Calculated properties

Q: What does HSE06 give for a gallium dangling bond back-bonded to three nitrogen atoms near the interface of Al2O3 with the (0001) surface of Al0.25Ga0.75N (at a depth of 0.8 Å in Al0.25Ga0.75N, measured from interface 1 between its Ga face (0001) and Al2O3) (remark: one site in one model; this method failed its lab check on Si and SiC)?
A: The vertical level above valence band of Al0.25Ga0.75N (charge 0 to -1) is 4.29 eV, the relaxation energy after the vertical transition (charge 0 to -1) is 0.87 eV, the vertical level above valence band of Al0.25Ga0.75N (charge -1 to 0) is 2.24 eV, the relaxation energy after the vertical transition (charge -1 to 0) is 1.18 eV and the mass-weighted displacement ΔQ between the charge states (0/-1) is 3.3 amu^½ Å.

Task: estimate the HSE06 result for a N3≡Si• dangling bond near the Si3N4/Al0.25Ga0.75N polar-face interfaces (1.0 Å from the N-face Al0.25Ga0.75N (000-1) interface (interface 2) into the amorphous Si3N4) (remark: one site in one model; this method missed its lab check; includes rebonding).
Answer: vertical level above valence band of Al0.25Ga0.75N (charge 0 to +1) 1.29 eV, relaxation energy after the vertical transition (charge 0 to +1) 1.94 eV and mass-weighted displacement ΔQ between the charge states (+1/0) 8.1 amu^½ Å